Calculated properties

DFT (r2SCAN) run on YRhSi in No. 62 finished: mean Bader charge (Y) = 1.68 e, mean Bader charge (Rh) = -1.28 e, mean Bader charge (Si) = -0.39 e
DFT (r2SCAN) run on AgZnGaAl2 in No. 11 finished: mean Bader charge (Ag) = -0.87 e, mean Bader charge (Zn) = -0.12 e, mean Bader charge (Ga) = -0.50 e, mean Bader charge (Al) = 0.75 e
DFT (r2SCAN) run on Ba2CuGa in No. 11 finished: mean Bader charge (Ba) = 1.03 e, mean Bader charge (Cu) = -0.91 e, mean Bader charge (Ga) = -1.14 e
DFT (r2SCAN) run on Mg3Sn5 in No. 65 finished: mean Bader charge (Mg) = 1.48 e, mean Bader charge (Sn) = -0.89 e
DFT (r2SCAN) run on Sc2MgHf in No. 123 finished: mean Bader charge (Sc) = 1.03 e, mean Bader charge (Mg) = -0.53 e, mean Bader charge (Hf) = -1.54 e
DFT (r2SCAN) run on NaNbO3 in Pmc21 finished: mean Bader charge (Na) = 0.89 e, mean Bader charge (Nb) = 2.87 e, mean Bader charge (O) = -1.26 e
r2SCAN+rVV10 run on CaCdCl4 in No. 10 finished: mean Bader charge (Ca) = 1.59 e, mean Bader charge (Cd) = 1.22 e, mean Bader charge (Cl) = -0.70 e
r2SCAN+U run on KPuV2O8 in No. 12 finished: mean Bader charge (K) = 0.91 e, mean Bader charge (Pu) = 2.75 e, mean Bader charge (V) = 2.28 e, mean Bader charge (O) = -1.03 e